{"compound": "Au1 Co1 K2 O4", "space_group": "No. 6", "system": "Ni(Co), site fraction 1/4", "method": "r²SCAN+rVV10", "remark": "doubtful", "calculated widest gap near the Fermi level [eV]": 0.912}
{"compound": "kesterite CZTSe", "method": "vdW-DF-cx", "calculated widest gap near the Fermi level [eV]": 0.524, "lab value": "band gap = 1.0 eV (tetragonal)"}
{"compound": "Cl6 Mn1 Na2 Pb1", "space_group": "No. 146", "system": "Se(Cl) (site 1 of 2), site fraction 1/24", "method": "DD-PBE0", "calculated widest gap near the Fermi level [eV]": 2.834, "calculated gap between filled and empty levels [eV]": 1.853, "net spin moment of the cell [μB]": 19, "largest spin moment on one atom [μB]": 4.586}
{"compound": "ordered Cs₀.₂₅Rb₀.₂₅Li₀.₅Br", "space_group": "No. 38", "system": "S(Br) (site 2 of 3), site fraction 1/16", "method": "HSE06", "calculated widest gap near the Fermi level [eV]": 2.907, "calculated gap between filled and empty levels [eV]": 2.098, "net spin moment of the cell [μB]": 1, "largest spin moment on one atom [μB]": 0.677}
{"compound": "MgB2F8", "space_group": "C2/m", "system": "neutral B vacancy, 33-atom cell", "method": "optB88-vdW", "calculated widest gap near the Fermi level [eV]": 5.461, "calculated gap between filled and empty levels [eV]": 1.121}
{"compound": "Ge1 Si4 Sn1", "space_group": "No. 119", "system": "Sb(Sn), site fraction 1/5", "method": "HSE06", "calculated widest gap near the Fermi level [eV]": 0.814, "calculated gap between filled and empty levels [eV]": 0.000}
{"compound": "Ag3 Au1 S2", "space_group": "No. 15", "system": "Au(Ag)⁰ (6-fold site), 24 atoms per supercell", "method": "PBEsol0", "calculated widest gap near the Fermi level [eV]": 2.104, "calculated gap between filled and empty levels [eV]": 2.104}
{"compound": "double perovskite MgLa₂TiO₆", "system": "Br(O) (site 3 of 3), site fraction 1/24", "method": "HSE06", "calculated widest gap near the Fermi level [eV]": 3.242, "calculated gap between filled and empty levels [eV]": 1.755, "net spin moment of the cell [μB]": 1, "largest spin moment on one atom [μB]": 0.692}
{"compound": "YC3O6H3", "space_group": "R3m", "system": "neutral H vacancy, 26-atom cell", "method": "HSE06", "calculated widest gap near the Fermi level [eV]": 3.471, "calculated gap between filled and empty levels [eV]": 3.471, "net spin moment of the cell [μB]": 1, "largest spin moment on one atom [μB]": 0.229}
{"compound": "tetragonal zircon bismuth vanadate", "space_group": "No. 141", "system": "Al(V), site fraction 1/6", "method": "LDA", "calculated widest gap near the Fermi level [eV]": 2.264, "calculated gap between filled and empty levels [eV]": 0.000}
{"compound": "ordered Rb₂S₀.₅Se₀.₅", "space_group": "No. 166", "system": "Sr(Rb) (10-fold site), site fraction 1/16", "method": "B3PW91", "remark": "doubtful: the k-mesh, or the interpolation on it, may be too coarse", "calculated widest gap near the Fermi level [eV]": 2.014}
{"compound": "MgInBr3", "space_group": "Pnma", "method": "PBE0", "calculated widest gap near the Fermi level [eV]": 3.419, "calculated gap between filled and empty levels [eV]": 3.419}
{"compound": "indium sulfide", "space_group": "No. 167", "system": "Fe(In), site fraction 1/16", "method": "HISS", "calculated widest gap near the Fermi level [eV]": 2.321, "calculated gap between filled and empty levels [eV]": 2.321, "net spin moment of the cell [μB]": 5, "largest spin moment on one atom [μB]": 4.096, "lab value": "undoped In2S3 (β, I41/amd): band gap = 2.0 eV (direct)"}
{"compound": "Al2 Ga1 P2 Sb1", "space_group": "No. 119", "system": "Zn(Al), site fraction 1/10", "method": "HSE06", "remark": "doubtful", "calculated widest gap near the Fermi level [eV]": 0.972, "net spin moment of the cell [μB]": 0.250, "largest spin moment on one atom [μB]": 0.042}
{"compound": "ordered SrHf₀.₇₅Zr₀.₂₅O₃", "space_group": "No. 2", "system": "Ba(Sr) (site 2 of 2), site fraction 1/8", "method": "DD-r²SCANH", "calculated widest gap near the Fermi level [eV]": 6.639, "calculated gap between filled and empty levels [eV]": 6.639}
{"compound": "Cs2 I4 In1 Rb1", "space_group": "No. 10", "method": "DSH", "calculated widest gap near the Fermi level [eV]": 4.936, "calculated gap between filled and empty levels [eV]": 4.936}